{"compound": "rhombohedral magnesium monosulfide (MgS)", "space_group": "R3m", "method": "r²SCAN", "remark": "signs depend on the cell's orientation", "piezoelectric stress coefficient (e15) [C/m²]": 0.18, "piezoelectric stress coefficient (e22) [C/m²]": 0.13, "piezoelectric stress coefficient (e31) [C/m²]": 0.21, "piezoelectric stress coefficient (e33) [C/m²]": -0.47}
{"compound": "Al2SbP", "space_group": "I-42d", "method": "r²SCAN+rVV10 and r²SCAN", "hole Frohlich coupling": 0.229, "hole polaron binding [meV]": 12, "mean longitudinal polar phonon [meV]": 52}
{"compound": "Ca6PtO8", "space_group": "Fm-3m", "method": "r²SCAN", "highest polar longitudinal frequency [cm-1]": 582}
{"compound": "monoclinic YSiF7", "space_group": "P21", "method": "r²SCAN", "rms displacement at 298 K (F, a) [Å]": 0.112, "rms displacement at 298 K (F, b) [Å]": 0.116, "rms displacement at 298 K (F, c) [Å]": 0.097}
{"compound": "trigonal samarium(III) oxide (Sm2O3)", "space_group": "P-3m1", "method": "r²SCAN", "isochoric specific heat at 298 K [J/(g K)]": 0.296}
{"compound": "monoclinic BaSnS2", "space_group": "Pm", "method": "HSE", "electronic permittivity": 7.40, "refractive index": 2.72, "birefringence": 0.429, "reflectance below the gap": 0.214, "electronic polarisability [Å³ per formula unit]": 18.1}
{"compound": "tetragonal Mo5B2P", "space_group": "I4/mcm", "method": "r²SCAN", "phonon-limited resistivity at 300 K [μΩ cm]": 49.0}
{"compound": "orthorhombic CaAuSn", "space_group": "Imm2", "method": "PBEsol+SOC", "phonon-limited resistivity at 300 K [μΩ cm]": 27.0}
{"compound": "monoclinic Be2(AsO4)(OH)·2H2O", "space_group": "P21/c", "method": "r²SCAN+rVV10", "rms displacement along one axis at 0 K (Be) [Å]": 0.063, "rms displacement along one axis at 0 K (H) [Å]": 0.136, "rms displacement along one axis at 0 K (As) [Å]": 0.038, "rms displacement along one axis at 0 K (O) [Å]": 0.065}
{"compound": "orthorhombic ordered Mg0.875Cd0.0625Zn0.0625O", "space_group": "Pmmm", "system": "at T = 300 K", "method": "r²SCAN", "frequency below which heat is carried in 100 nm grains (50%) [cm-1]": 156, "frequency below which heat is carried in 100 nm grains (90%) [cm-1]": 354}
{"compound": "hexagonal calcium zinc oxysulfide (CaZnOS)", "space_group": "P63mc", "method": "HSE", "electronic permittivity": 4.23, "refractive index": 2.06, "birefringence": 0.135, "reflectance below the gap": 0.120, "electronic polarisability [Å³ per formula unit]": 8.55}
{"compound": "tetragonal ordered HgSe0.5S0.5", "space_group": "I-42d", "method": "r²SCAN+rVV10", "formation energy [eV per atom]": -0.21}
{"compound": "Y3InO6", "space_group": "Cmc21", "method": "r²SCAN", "isochoric specific heat at 298 K [J/(g K)]": 0.421}
{"compound": "kesterite Ag2ZnGeS4", "method": "r²SCAN+SOC", "undoped Seebeck coefficient with scattering by density of states (900 K) [μV/K]": -769}
{"compound": "rhombohedral Sb2TeSe2", "space_group": "R3m", "method": "r²SCAN+rVV10 and r²SCAN", "largest shear thickness coupling k2 [%]": 3.1, "largest clamped film e31f [C/m²]": 1.95, "largest harvesting figure [GPa]": 2.3}
{"compound": "monoclinic fergusonite-type holmium orthoniobate", "method": "r²SCAN", "static dielectric constant": 19.4}